Relaxed structures from a DFT study of Cd on Al's site at the Al core of the 30° Shockley partial in AlP (F-43m)

They can include metastable forms and reference structures, such as a clean host or a free molecule. Learned potentials proposed many of the starting structures, and made any amorphous part.

The defect in the dipole's cell (Al287CdP288, charge -1), relaxed in r2SCAN:
576
Lattice="20.7067 -18.9869 0.9243 19.6401 18.9869 -0.847 0 0 15.4947" pbc="T T T"
P 12.066 9.083 -0.364
Al 27.735 9.887 -0.314
P 16.6 5.922 -0.199
P 23.32 5.914 -0.172
Al 18.844 6.703 -0.168
Al 25.558 6.692 -0.216
P 18.816 9.074 -0.181
P 25.517 9.068 -0.23
Al 14.321 9.865 -0.247
Al 21.055 9.858 -0.176
P 14.347 12.237 -0.225
Al 23.286 13.017 -0.173
Al 23.376 3.542 -0.12
Al 16.666 3.556 -0.134
P 21.054 12.23 -0.143
Al 16.595 13.029 -0.149
P 16.661 15.4 -0.063
P 23.308 15.39 -0.099
Al 14.693 0.403 0.038
Al 21.278 0.385 0.026
Al 18.908 16.207 -0.042
P 12.531 -0.444 0.127
Al 25.952 -2.753 0.219
Al 12.555 -2.82 0.273
P 28.297 -6.705 0.369
Al 10.358 -6.079 0.448
P 30.566 -3.473 0.362
Al 30.543 -5.863 0.458
P 10.395 -3.751 0.452
P 8.095 -6.745 0.565
Al 5.881 -2.792 0.683
Al 32.845 -2.731 0.79
P 5.933 -0.408 0.816
Al 3.775 0.43 0.922
P 39.814 -0.405 1.024
Al 37.59 0.395 1.086
P 33.024 -0.393 1.169
P 4.09 2.785 1.161
Al 6.363 3.555 1.225
P 6.42 5.926 1.325
Al 33.325 3.599 1.389
P 31.157 2.853 1.451
P 33.351 5.973 1.457
Al 8.681 6.689 1.499
P 9.254 -0.592 1.614
P 11.029 2.715 1.608
P 13.215 5.918 1.648
Al 28.887 6.784 1.603
P 28.858 9.148 1.598
Al 10.942 9.901 1.552
Al 13.269 3.548 1.721
P 26.679 5.918 1.709
Al 15.465 6.705 1.726
P 15.449 9.076 1.702
Al 24.407 9.852 1.718
P 24.397 12.225 1.747
P 17.792 2.759 1.824
P 24.485 2.757 1.813
Al 20.031 3.545 1.835
Al 26.721 3.534 1.778
P 19.966 5.915 1.776
Al 22.205 6.697 1.767
P 22.172 9.07 1.756
Al 17.695 9.864 1.754
P 17.709 12.236 1.789
Al 19.949 13.028 1.804
P 29.005 -0.417 1.86
Al 24.644 0.39 1.938
P 20.002 15.401 1.887
Al 22.237 16.205 1.865
P 15.719 -0.398 2.028
P 22.417 -0.409 1.965
Al 11.358 0.385 1.981
Al 17.942 0.394 1.981
P 18.096 -16.217 2.127
Al 20.324 -15.418 2.09
P 20.325 -3.561 2.102
Al 15.851 -2.768 2.133
Al 22.561 -2.774 2.106
P 20.392 -13.045 2.166
Al 22.63 -12.255 2.175
Al 15.93 -12.242 2.224
P 15.945 -9.869 2.249
P 22.656 -9.882 2.202
Al 18.173 -9.087 2.204
Al 24.9 -9.095 2.244
P 18.152 -6.716 2.188
P 24.892 -6.724 2.215
Al 20.385 -5.931 2.17
P 13.634 -3.569 2.231
P 27.097 -3.561 2.192
Al 29.338 -2.724 2.228
Al 31.081 0.643 2.162
Al 13.675 -5.943 2.27
Al 27.138 -5.927 2.283
Al 9.224 -2.898 2.305
P 29.409 -9.91 2.381
Al 11.467 -9.109 2.38
P 11.454 -6.742 2.408
P 31.669 -6.7 2.425
Al 6.981 -5.977 2.519
Al 33.931 -5.943 2.629
P 6.997 -3.61 2.57
Al 7.244 0.397 2.624
P 33.989 -3.579 2.712
Al 36.251 -2.779 2.805
P 2.751 -0.405 2.869
Al 0.537 0.403 2.924
P 36.47 -0.414 2.999
Al 34.24 0.361 3.098
P 7.545 2.719 3.146
P 34.386 2.752 3.316
Al 32.239 6.773 3.412
Al 9.825 3.464 3.481
Cd 30.031 3.709 3.534
P 9.819 5.858 3.464
P 29.998 6.197 3.533
P 12.066 9.079 3.512
Al 12.064 6.694 3.564
Al 25.565 6.703 3.647
P 25.528 9.079 3.644
Al 14.319 9.867 3.629
Al 27.755 9.884 3.566
P 27.723 2.695 3.705
P 14.404 2.754 3.697
Al 16.655 3.543 3.744
P 16.595 5.913 3.676
P 23.327 5.916 3.701
Al 18.841 6.7 3.707
P 18.818 9.072 3.692
Al 21.059 9.86 3.697
P 14.34 12.241 3.655
P 21.067 12.236 3.73
Al 16.588 13.03 3.727
Al 23.302 13.028 3.7
Al 27.923 0.361 3.821
P 21.156 2.756 3.78
Al 23.388 3.543 3.755
P 16.644 15.401 3.818
P 23.358 15.407 3.772
Al 18.89 16.204 3.835
P 19.084 -0.403 3.91
P 25.709 -0.442 3.903
Al 14.538 0.393 3.932
Al 21.303 0.389 3.892
P 21.438 -16.21 4.02
Al 23.681 -15.412 4.029
Al 19.206 -2.77 4.032
P 12.277 -0.408 4.048
Al 16.962 -15.431 4.078
P 17.037 -13.05 4.146
P 23.753 -13.041 4.114
Al 19.266 -12.258 4.11
P 19.287 -9.883 4.139
Al 21.523 -9.096 4.135
P 21.507 -6.726 4.116
Al 17.038 -5.927 4.127
Al 23.748 -5.944 4.139
P 16.981 -3.558 4.065
P 23.686 -3.581 4.064
Al 25.926 -2.786 4.097
Al 26.001 -12.254 4.177
P 26.035 -9.878 4.193
Al 14.838 -9.076 4.197
P 14.815 -6.71 4.19
P 28.299 -6.701 4.243
P 30.576 -3.464 4.229
Al 12.491 -2.775 4.152
P 12.624 -9.854 4.283
Al 28.286 -9.086 4.294
Al 10.306 -5.92 4.331
Al 30.546 -5.858 4.329
P 10.257 -3.509 4.342
P 8.092 -6.731 4.444
Al 5.957 -2.789 4.551
P 6.228 -0.412 4.642
Al 32.875 -2.759 4.654
Al 3.961 0.396 4.767
Al 31.144 0.634 4.763
P 39.751 -0.407 4.909
Al 37.533 0.397 4.975
P 4.123 2.766 5.025
P 33.216 -0.455 5.068
Al 6.383 3.544 5.081
P 6.43 5.919 5.187
Al 33.329 3.603 5.295
P 33.356 5.975 5.327
Al 8.685 6.689 5.366
Al 10.942 9.903 5.425
P 10.984 2.685 5.508
P 13.203 5.9 5.526
Al 28.881 6.792 5.479
P 28.855 9.154 5.509
P 31.196 2.812 5.578
Al 13.245 3.523 5.605
Al 26.697 3.537 5.61
P 19.968 5.914 5.649
P 26.673 5.923 5.577
Al 15.457 6.695 5.599
Al 22.207 6.696 5.638
P 15.446 9.069 5.574
P 22.171 9.068 5.629
Al 24.406 9.848 5.59
Al 17.693 9.86 5.626
P 24.392 12.219 5.626
P 29.175 -0.364 5.74
P 17.798 2.759 5.695
P 24.47 2.754 5.713
Al 20.035 3.544 5.708
P 17.711 12.232 5.658
Al 19.951 13.027 5.673
P 20.008 15.401 5.75
Al 22.243 16.21 5.722
P 15.737 -0.405 5.839
Al 17.955 0.393 5.823
Al 24.612 0.385 5.819
P 22.393 -0.414 5.853
P 18.085 -16.216 5.998
Al 20.315 -15.416 5.962
P 20.388 -13.042 6.04
Al 22.626 -12.248 6.049
Al 20.383 -5.933 6.049
P 20.321 -3.564 5.984
Al 15.852 -2.774 5.989
Al 22.556 -2.778 5.984
Al 15.934 -12.242 6.098
P 15.945 -9.868 6.129
P 22.656 -9.876 6.075
Al 18.173 -9.088 6.082
Al 24.901 -9.089 6.12
P 18.15 -6.716 6.069
P 24.899 -6.717 6.09
Al 13.678 -5.949 6.126
P 13.635 -3.578 6.063
P 27.116 -3.545 6.061
Al 29.362 -2.693 6.096
Al 11.235 0.375 6.067
Al 11.466 -9.115 6.215
P 11.456 -6.749 6.215
Al 27.146 -5.915 6.157
P 29.411 -9.91 6.252
P 31.666 -6.697 6.299
Al 6.977 -5.988 6.405
Al 9.196 -2.893 6.406
Al 33.926 -5.938 6.514
P 6.975 -3.625 6.483
P 33.974 -3.57 6.613
Al 36.237 -2.772 6.689
P 2.776 -0.398 6.671
Al 7.119 0.42 6.714
Al 0.555 0.404 6.751
P 36.432 -0.404 6.915
Al 34.208 0.422 7.029
P 7.506 2.756 7.042
P 9.206 -0.582 7.084
P 34.432 2.789 7.209
P 9.812 5.872 7.34
Al 32.226 6.745 7.275
Al 9.802 3.483 7.369
Al 30.02 3.612 7.397
P 29.994 5.987 7.387
Al 12.061 6.698 7.437
P 12.067 9.083 7.384
P 16.6 5.921 7.549
Al 25.556 6.694 7.516
P 25.517 9.069 7.521
Al 14.321 9.865 7.501
Al 27.735 9.887 7.451
P 14.348 12.237 7.526
Al 27.989 0.417 7.626
P 14.428 2.758 7.566
P 27.82 2.779 7.551
Al 23.373 3.541 7.641
Al 16.667 3.555 7.614
P 23.319 5.913 7.579
Al 18.844 6.703 7.58
P 18.816 9.073 7.566
Al 21.056 9.858 7.569
P 21.055 12.23 7.604
Al 16.596 13.03 7.597
Al 23.287 13.016 7.574
P 23.309 15.389 7.648
P 25.765 -0.398 7.748
P 21.144 2.752 7.663
P 16.661 15.401 7.683
Al 18.909 16.207 7.704
P 19.047 -0.403 7.793
Al 14.693 0.403 7.786
Al 21.277 0.383 7.776
P 21.444 -16.21 7.883
Al 23.689 -15.414 7.889
P 16.959 -3.559 7.941
P 23.706 -3.56 7.936
Al 19.188 -2.771 7.907
P 12.531 -0.444 7.875
Al 17.001 -15.418 7.965
P 17.048 -13.04 8.022
P 23.756 -13.042 7.979
Al 19.274 -12.25 7.986
Al 26.007 -12.264 8.044
P 19.296 -9.876 8.014
Al 21.531 -9.089 8.011
P 21.518 -6.717 7.99
Al 17.02 -5.932 8.002
Al 23.759 -5.929 8.012
Al 12.555 -2.82 8.021
Al 25.949 -2.757 7.962
P 26.037 -9.885 8.065
Al 14.811 -9.092 8.07
P 14.789 -6.718 8.066
P 28.296 -6.705 8.118
P 30.56 -3.47 8.106
P 12.579 -9.866 8.155
Al 28.286 -9.09 8.167
Al 10.358 -6.079 8.197
Al 30.542 -5.861 8.204
P 10.395 -3.752 8.202
P 8.095 -6.745 8.326
Al 5.881 -2.792 8.43
Al 32.831 -2.716 8.536
P 5.934 -0.408 8.563
Al 3.776 0.43 8.668
P 39.815 -0.406 8.772
Al 37.593 0.396 8.832
P 33.006 -0.362 8.918
P 4.092 2.786 8.907
Al 6.365 3.555 8.971
P 6.422 5.927 9.073
Al 33.315 3.608 9.153
P 33.35 5.976 9.198
Al 8.682 6.69 9.247
P 31.085 2.927 9.337
Al 28.887 6.754 9.335
Al 10.943 9.903 9.3
P 9.254 -0.591 9.361
P 11.028 2.716 9.355
P 13.215 5.919 9.395
P 15.45 9.076 9.449
P 28.866 9.12 9.362
Al 13.268 3.548 9.468
Al 26.736 3.547 9.504
P 19.964 5.915 9.525
P 26.673 5.924 9.452
Al 15.465 6.705 9.473
Al 22.203 6.7 9.514
P 22.169 9.071 9.504
Al 17.695 9.864 9.501
Al 24.403 9.853 9.465
P 17.71 12.236 9.535
P 24.395 12.226 9.496
P 29.003 -0.415 9.593
P 17.789 2.758 9.574
P 24.507 2.757 9.575
Al 20.026 3.545 9.587
Al 19.949 13.028 9.551
P 20.003 15.401 9.634
Al 22.238 16.205 9.611
P 22.422 -0.407 9.715
Al 11.358 0.386 9.729
Al 17.941 0.393 9.73
Al 24.65 0.389 9.682
Al 20.336 -15.416 9.839
P 15.718 -0.4 9.776
P 18.113 -16.217 9.88
P 20.396 -13.043 9.914
Al 22.633 -12.253 9.922
P 22.658 -9.88 9.95
P 18.151 -6.716 9.936
Al 20.386 -5.93 9.919
P 20.327 -3.56 9.851
P 27.096 -3.556 9.938
Al 15.85 -2.771 9.881
Al 22.564 -2.772 9.854
Al 31.064 0.648 9.916
Al 15.935 -12.242 9.969
P 15.941 -9.87 9.996
Al 18.171 -9.088 9.952
Al 24.901 -9.092 9.992
P 24.894 -6.721 9.963
Al 13.673 -5.948 10.017
Al 27.139 -5.923 10.031
P 13.632 -3.573 9.979
Al 29.338 -2.724 9.974
P 29.41 -9.908 10.129
Al 11.467 -9.116 10.122
Al 9.224 -2.897 10.053
P 11.453 -6.749 10.157
P 31.669 -6.695 10.172
Al 6.978 -5.972 10.271
P 6.996 -3.607 10.32
Al 33.93 -5.933 10.374
Al 7.244 0.399 10.371
P 33.984 -3.562 10.457
Al 36.252 -2.778 10.55
P 2.753 -0.405 10.616
P 36.469 -0.412 10.746
Al 0.541 0.404 10.67
Al 34.244 0.369 10.843
P 7.545 2.72 10.893
P 34.399 2.759 11.058
Al 9.825 3.465 11.228
P 9.82 5.858 11.211
Al 32.238 6.739 11.157
Al 30.032 3.69 11.286
P 29.987 6.04 11.277
Al 12.065 6.695 11.311
P 12.067 9.081 11.258
Al 27.752 9.88 11.312
P 14.401 2.753 11.444
P 27.852 2.763 11.439
P 16.593 5.913 11.424
P 23.325 5.918 11.448
Al 25.559 6.706 11.394
P 18.816 9.073 11.439
P 25.524 9.08 11.391
Al 14.319 9.869 11.374
Al 21.056 9.862 11.444
P 14.34 12.244 11.398
Al 23.3 13.029 11.448
P 21.16 2.756 11.528
Al 16.651 3.543 11.492
Al 23.391 3.546 11.504
Al 18.839 6.701 11.455
P 21.065 12.237 11.477
Al 16.589 13.03 11.473
P 23.357 15.408 11.52
Al 21.304 0.389 11.641
Al 27.971 0.376 11.569
P 16.646 15.402 11.563
Al 18.892 16.204 11.581
P 19.085 -0.405 11.658
P 25.742 -0.403 11.651
Al 14.536 0.392 11.68
P 21.447 -16.21 11.768
Al 16.978 -15.425 11.821
Al 23.687 -15.411 11.777
P 16.979 -3.565 11.813
P 23.701 -3.563 11.812
Al 19.204 -2.772 11.78
Al 25.943 -2.761 11.845
P 12.276 -0.41 11.795
P 17.041 -13.045 11.893
P 23.756 -13.039 11.862
Al 19.271 -12.254 11.857
Al 26.003 -12.252 11.925
P 19.29 -9.878 11.886
P 26.037 -9.876 11.941
Al 14.824 -9.097 11.945
Al 21.527 -9.09 11.883
P 14.805 -6.727 11.937
P 21.513 -6.718 11.863
Al 17.031 -5.935 11.875
Al 23.756 -5.931 11.887
Al 12.49 -2.777 11.9
P 12.6 -9.886 12.03
Al 28.288 -9.083 12.042
P 28.301 -6.697 11.991
P 30.575 -3.458 11.977
Al 10.305 -5.923 12.078
Al 30.547 -5.855 12.077
P 10.256 -3.512 12.09
P 8.092 -6.735 12.192
Al 5.954 -2.784 12.298
Al 32.869 -2.744 12.401
P 6.228 -0.409 12.389
Al 3.961 0.398 12.515
Al 31.13 0.646 12.507
P 39.754 -0.407 12.654
Al 37.537 0.398 12.72
P 33.202 -0.426 12.815
P 4.124 2.767 12.774
Al 6.384 3.544 12.829
P 6.431 5.92 12.935
Al 33.342 3.615 13.023
P 33.359 5.981 13.079
Al 8.686 6.69 13.114
P 31.131 2.906 13.177
Al 28.882 6.765 13.237
P 28.863 9.127 13.238
Al 10.943 9.904 13.172
P 10.983 2.685 13.255
P 13.203 5.9 13.273
P 26.669 5.929 13.326
Al 15.456 6.696 13.346
P 15.446 9.07 13.32
Al 24.403 9.848 13.339
P 17.795 2.758 13.44
P 24.5 2.759 13.444
Al 13.244 3.523 13.353
Al 26.727 3.552 13.369
P 19.966 5.915 13.396
Al 22.205 6.698 13.386
P 22.168 9.069 13.376
Al 17.692 9.86 13.374
P 17.71 12.233 13.405
P 24.39 12.22 13.373
Al 19.95 13.028 13.421
P 29.186 -0.351 13.504
Al 20.031 3.545 13.452
P 20.007 15.401 13.497
Al 22.242 16.21 13.47
P 15.736 -0.406 13.586
P 22.403 -0.408 13.599
Al 17.953 0.393 13.57
Al 24.623 0.39 13.571
P 18.095 -16.215 13.739
Al 20.323 -15.414 13.707
P 20.325 -3.561 13.731
Al 15.851 -2.775 13.736
Al 22.56 -2.773 13.732
P 20.391 -13.04 13.787
Al 15.941 -12.238 13.846
Al 22.628 -12.245 13.796
P 22.658 -9.873 13.822
Al 18.173 -9.086 13.829
P 18.15 -6.715 13.816
P 24.902 -6.711 13.837
Al 20.385 -5.93 13.796
P 13.634 -3.581 13.81
P 27.123 -3.534 13.811
Al 11.235 0.375 13.814
P 15.943 -9.867 13.877
Al 24.904 -9.085 13.867
Al 13.677 -5.953 13.874
Al 27.15 -5.908 13.904
Al 29.371 -2.689 13.851
P 29.412 -9.91 13.999
Al 11.467 -9.119 13.968
P 11.455 -6.754 13.962
P 31.667 -6.695 14.046
Al 6.973 -5.983 14.148
P 6.973 -3.622 14.228
Al 9.195 -2.892 14.153
Al 33.927 -5.936 14.256
P 33.977 -3.569 14.35
Al 36.241 -2.773 14.435
P 2.775 -0.397 14.419
Al 0.555 0.404 14.498
Al 7.118 0.421 14.462
P 36.438 -0.407 14.657
P 9.206 -0.582 14.831
Al 34.214 0.413 14.785
P 7.506 2.756 14.79
P 34.429 2.784 14.93
Al 32.229 6.746 15.037
Al 9.802 3.483 15.117
Al 30.023 3.617 15.123
P 9.812 5.871 15.087
P 29.995 5.991 15.147
Al 12.061 6.698 15.184
P 14.428 2.758 15.313
P 27.824 2.784 15.308
Al 27.996 0.423 15.396
P 21.146 2.752 15.399
P 19.048 -0.402 15.538
P 25.77 -0.394 15.501
P 21.442 -16.21 15.632
Al 23.687 -15.414 15.637
Al 16.999 -15.419 15.694
P 23.755 -13.042 15.726
Al 19.274 -12.251 15.733
P 21.519 -6.717 15.737
P 16.959 -3.558 15.688
P 23.709 -3.558 15.683
Al 19.189 -2.77 15.654
P 17.047 -13.041 15.77
Al 26.006 -12.264 15.791
P 19.296 -9.877 15.759
P 26.037 -9.886 15.812
Al 14.812 -9.091 15.822
Al 21.531 -9.088 15.757
P 14.789 -6.717 15.814
Al 17.02 -5.931 15.75
Al 23.76 -5.927 15.76
P 12.58 -9.865 15.906
Al 28.286 -9.09 15.914
